When Al3BC in Ibca is calculated with DFT-r2SCAN, the heat of formation is -0.1 eV/atom.

When Ti3Zn2O8 in R-3m is calculated with DFT-HSE06, the heat of formation is -2.6 eV/atom.

When Mo2PS2 in P6_3/mmc is calculated with DFT-r2SCAN, the heat of formation is -0.8 eV/atom.

We ran DFT-r2SCAN on Sc6B8NF in P2_1/m and found that its heat of formation is -1.3 eV/atom.